Simulation summary

crystal; symmetry; functional; result
AgPdCrO4; Imma; r2SCAN+U; "electron density-of-states effective mass 3.3 m₀; 300 K effective density of conduction-band states NC 1.5e+20 cm^-3; energy separation to the next conduction band of the same spin 0.00 eV; hole effective mass 5.6 m₀; valence-band density-of-states effective mass 7.3 m₀; effective density of states for holes at T = 300 K 5e+20 cm^-3"
NaZn2GaO4; I-42m; r²SCAN; "electron density-of-states effective mass 0.28 m₀; 300 K effective density of conduction-band states NC 3.6e+18 cm^-3; energy distance from the lowest conduction band to the next 4.25 eV; hole effective mass 1.5 m₀; valence-band density-of-states effective mass 1.5 m₀; effective density of states for holes at T = 300 K 4.7e+19 cm^-3"
Ag2ZnSiS4; Pmn21; r²SCAN; "electron density-of-states effective mass 0.23 m₀; 300 K effective density of conduction-band states NC 2.8e+18 cm^-3; energy distance from the lowest conduction band to the next 0.94 eV; hole effective mass 1.1 m₀; valence-band density-of-states effective mass 1.5 m₀; effective density of states for holes at T = 300 K 4.7e+19 cm^-3"
RbLaCdTe3; Cmcm; r2SCAN+rVV10; "electron density-of-states effective mass 0.83 m₀; 300 K effective density of conduction-band states NC 1.9e+19 cm^-3; energy distance from the lowest conduction band to the next 0.14 eV; hole effective mass 0.77 m₀; valence-band density-of-states effective mass 1.2 m₀; effective density of states for holes at T = 300 K 3.1e+19 cm^-3"
SrPdIrO6; P-31c; r²SCAN; "electron density-of-states effective mass 16 m₀; 300 K effective density of conduction-band states NC 1.6e+21 cm^-3; energy separation to the next conduction band of the same spin 0.13 eV; hole effective mass 4.0 m₀; valence-band density-of-states effective mass 9.6 m₀; effective density of states for holes at T = 300 K 7.4e+20 cm^-3"
RbFeSi3O8 feldspar; P-1; r2SCAN+U; "electron density-of-states effective mass 25 m₀; 300 K effective density of conduction-band states NC 3.2e+21 cm^-3; energy separation to the next conduction band of the same spin 0.05 eV; hole effective mass 11 m₀; valence-band density-of-states effective mass 11 m₀; effective density of states for holes at T = 300 K 8.7e+20 cm^-3"
Cs2NaYbBr6; Fm-3m; r2SCAN+rVV10; "electron density-of-states effective mass 9.3 m₀; 300 K effective density of conduction-band states NC 7.1e+20 cm^-3; energy separation to the next conduction band of the same spin 4.86 eV; hole effective mass 2.0 m₀; valence-band density-of-states effective mass 5.6 m₀; effective density of states for holes at T = 300 K 3.3e+20 cm^-3"
Ca2PBr; R-3m; r2SCAN+rVV10; "electron density-of-states effective mass 1.2 m₀; 300 K effective density of conduction-band states NC 3.1e+19 cm^-3; energy distance from the lowest conduction band to the next 1.46 eV; hole effective mass 2.0 m₀; valence-band density-of-states effective mass 3.1 m₀; effective density of states for holes at T = 300 K 1.3e+20 cm^-3"
CuSnSeF; P4/nmm; r²SCAN; "electron density-of-states effective mass 0.88 m₀; 300 K effective density of conduction-band states NC 2.1e+19 cm^-3; energy distance from the lowest conduction band to the next 1.07 eV; hole effective mass 0.70 m₀; valence-band density-of-states effective mass 3.2 m₀; effective density of states for holes at T = 300 K 1.4e+20 cm^-3"
caesium arsenate; Pnma; r²SCAN; "electron density-of-states effective mass 0.45 m₀; 300 K effective density of conduction-band states NC 7.4e+18 cm^-3; energy distance from the lowest conduction band to the next 0.69 eV; hole effective mass 7.4 m₀; valence-band density-of-states effective mass 6.4 m₀; effective density of states for holes at T = 300 K 4.1e+20 cm^-3"
rock-salt KBr; Fm-3m; r2SCAN+rVV10; "electron density-of-states effective mass 0.38 m₀; 300 K effective density of conduction-band states NC 5.9e+18 cm^-3; energy distance from the lowest conduction band to the next 2.94 eV; hole effective mass 3.0 m₀; valence-band density-of-states effective mass 5.5 m₀; effective density of states for holes at T = 300 K 3.2e+20 cm^-3"
K2HfTeSe2; Cmcm; r2SCAN+rVV10; "electron density-of-states effective mass 1.1 m₀; 300 K effective density of conduction-band states NC 2.9e+19 cm^-3; energy distance from the lowest conduction band to the next 0.82 eV; hole effective mass 0.73 m₀; valence-band density-of-states effective mass 1.0 m₀; effective density of states for holes at T = 300 K 2.5e+19 cm^-3"
NiP2O7; R-3; r2SCAN+U; "electron density-of-states effective mass 8.4 m₀; 300 K effective density of conduction-band states NC 6.1e+20 cm^-3; energy distance from the lowest conduction band to the next 0.00 eV; hole effective mass 3.9 m₀; valence-band density-of-states effective mass 12 m₀; effective density of states for holes at T = 300 K 1.1e+21 cm^-3"
SrBiNpO6; P-31c; r²SCAN; "electron density-of-states effective mass 44 m₀; 300 K effective density of conduction-band states NC 7.2e+21 cm^-3; energy distance from the lowest conduction band to the next 0.00 eV; hole effective mass 4.3 m₀; valence-band density-of-states effective mass 7.8 m₀; effective density of states for holes at T = 300 K 5.4e+20 cm^-3"
AgNi2GaF8; Cmmm; r2SCAN+U; "electron density-of-states effective mass 0.49 m₀; 300 K effective density of conduction-band states NC 8.6e+18 cm^-3; energy separation to the next conduction band of the same spin 0.49 eV; hole effective mass 3.6 m₀; valence-band density-of-states effective mass 8.9 m₀; effective density of states for holes at T = 300 K 6.6e+20 cm^-3"
C13H13NOS; P21; r2SCAN+rVV10; "electron density-of-states effective mass 13 m₀; 300 K effective density of conduction-band states NC 1.2e+21 cm^-3; energy distance from the lowest conduction band to the next 0.00 eV; hole effective mass 3.6 m₀; valence-band density-of-states effective mass 3.3 m₀; effective density of states for holes at T = 300 K 1.5e+20 cm^-3"
Sm2SCl4; C2/c; r²SCAN; "electron density-of-states effective mass 4.0 m₀; 300 K effective density of conduction-band states NC 2e+20 cm^-3; energy distance from the lowest conduction band to the next 0.00 eV; hole effective mass 3.3 m₀; valence-band density-of-states effective mass 5.4 m₀; effective density of states for holes at T = 300 K 3.1e+20 cm^-3"
K2PtSeS; Imm2; r2SCAN+rVV10; "electron density-of-states effective mass 2.8 m₀; 300 K effective density of conduction-band states NC 1.2e+20 cm^-3; energy distance from the lowest conduction band to the next 2.18 eV; hole effective mass 1.7 m₀; valence-band density-of-states effective mass 4.9 m₀; effective density of states for holes at T = 300 K 2.7e+20 cm^-3"
verneite (Na2Ca3Al2F14); -; r²SCAN; "electron density-of-states effective mass 0.59 m₀; 300 K effective density of conduction-band states NC 1.1e+19 cm^-3; energy distance from the lowest conduction band to the next 1.74 eV; valence-band density-of-states effective mass 28 m₀; effective density of states for holes at T = 300 K 3.8e+21 cm^-3; energy separation ΔE to the next valence band 0.00 eV"
Rb2PtS2; Cmc21; r2SCAN+rVV10; "electron density-of-states effective mass 3.5 m₀; 300 K effective density of conduction-band states NC 1.6e+20 cm^-3; energy distance from the lowest conduction band to the next 0.03 eV; hole effective mass 1.6 m₀; valence-band density-of-states effective mass 2.4 m₀; effective density of states for holes at T = 300 K 9.6e+19 cm^-3"
RbGeVTe3; P21/m; r2SCAN+rVV10; "electron density-of-states effective mass 6.1 m₀; 300 K effective density of conduction-band states NC 3.7e+20 cm^-3; energy separation to the next conduction band of the same spin 0.00 eV; ΔE from CBM to opposite-spin CBM 0.81 eV; hole effective mass 0.90 m₀; valence-band density-of-states effective mass 2.2 m₀"
CdSiTeO6; P-31c; r²SCAN; "electron density-of-states effective mass 0.35 m₀; 300 K effective density of conduction-band states NC 5.2e+18 cm^-3; energy distance from the lowest conduction band to the next 1.03 eV; hole effective mass 4.0 m₀; valence-band density-of-states effective mass 9.9 m₀; effective density of states for holes at T = 300 K 7.8e+20 cm^-3"
Sc4Hf3O12; P-1; r²SCAN; "electron density-of-states effective mass 3.8 m₀; 300 K effective density of conduction-band states NC 1.8e+20 cm^-3; energy distance from the lowest conduction band to the next 0.02 eV; hole effective mass 4.3 m₀; valence-band density-of-states effective mass 8.5 m₀; effective density of states for holes at T = 300 K 6.2e+20 cm^-3"
C15H24Cl2FeN24O8; R3; r2SCAN+rVV10; "electron density-of-states effective mass 6.7 m₀; 300 K effective density of conduction-band states NC 4.4e+20 cm^-3; energy distance from the lowest conduction band to the next 0.14 eV; valence-band density-of-states effective mass 23 m₀; effective density of states for holes at T = 300 K 2.7e+21 cm^-3; energy separation ΔE to the next valence band 0.06 eV"